r²SCAN predicts that intermetallic La2RhAgZn (#11) has an average Bader charge of La of 1.31 e, an average Bader charge of Rh of -1.35 e, an average Bader charge of Ag of -1.10 e and an average Bader charge of Zn of -0.17 e.
r²SCAN predicts that intermetallic Nb2Rh3Pd3 (#47) has an average Bader charge of Nb of 1.50 e, an average Bader charge of Rh of -0.51 e and an average Bader charge of Pd of -0.48 e.
r²SCAN gives LiBF4·H2O (#52) an average Bader charge of Li of 0.92 e, an average Bader charge of H of 0.62 e, an average Bader charge of B of 2.52 e, an average Bader charge of O of -1.23 e and an average Bader charge of F of -0.86 e.
r2SCAN+rVV10 predicts that Sn4I7Br (#156) has an average Bader charge of Sn of 0.99 e, an average Bader charge of I of -0.48 e and an average Bader charge of Br of -0.60 e.
r²SCAN gives the yttrium tungsten zinc carbide Y2W4Zn3C3 (#15) an average Bader charge of Y of 1.65 e, an average Bader charge of W of 0.83 e, an average Bader charge of Zn of -0.51 e and an average Bader charge of C of -1.70 e.
r2SCAN+U predicts that copper(II) gallate (#141) has an average Bader charge of Cu of 1.25 e, an average Bader charge of Ga of 1.98 e and an average Bader charge of O of -1.30 e.
r²SCAN predicts that intermetallic SrCa6Mg (#166) has an average Bader charge of Sr of 1.01 e, an average Bader charge of Ca of 0.19 e and an average Bader charge of Mg of -2.16 e.
r²SCAN predicts that intermetallic CoAu3Sn6 (#14) has an average Bader charge of Co of -0.30 e, an average Bader charge of Au of -0.84 e and an average Bader charge of Sn of 0.47 e.